DFT results

freestanding (111)-oriented film of cubic ZrO2 (P-43m, 5 cation layers thick), in-plane lattice relaxed, with areas as cut, bare, held to its symmetry
functional: one-shot HSE06 on r2SCAN+rVV10 orbitals and geometries
remark: not checked against measurements; keeps its phase only while its symmetry is held; the k-mesh can miss a band edge
ionization energy (IE) on the side with the higher vacuum energy: 8.15 eV
E_vac − E_VBM at the surface with the lower E_vac: 8.05 eV
electron affinity (E_vac − EC), higher-E_vac face: 2.62 eV
electron affinity of the surface with the lower vacuum level: 2.51 eV
calculated electronic band gap (counting any surface states): 5.53 eV

free-standing (100) slab of tetragonal (P42/nmc) Hf0.5Zr0.5O2 with 4 cation layers, indices based on a 3.6 × 3.6 × 5.2 Å unit cell, layered Hf/Zr ordering, bare surfaces
functional: r2SCAN+rVV10
remark: not checked against measurements; the film left that phase as it relaxed, and what it became depends on the search; the k-mesh can miss a band edge
IP (average of both sides): 6.10 eV
average electron affinity (EA) of the top and bottom surfaces: 2.07 eV
calculated electronic band gap (counting any surface states): 4.03 eV